- intermediate in the aqueous cleavage of the Ti-N bond of Ti(NH2)3-NHTi(NH2)3 (a cluster model of a nitrogen-rich nitride of Ti) by HF, 3 further explicit waters, etchant at 1 mol/L, a path on which the metal first binds the new group; at this point: with the bond whole and a new group other than water on the metal: ωB97M-V/SMD//B3LYP-D4 WBI(Ti–N_leaving) 0.45, IAO-derived charge of the titanium center 1.34 e, leaving-nitrogen IAO charge -0.93 e
- [Cu(C6H5O7)(OH)(H2O)]²⁻(aq), distorted square pyramidal, doublet, ligand bound by 1 alcohol OH and 2 carboxyl O, protonated at coordinated alcohol O; ligand, in any protonation state: citrate: B3LYP-D4/C-PCM with no outer waters max. harmonic vib. freq. 3826 cm⁻¹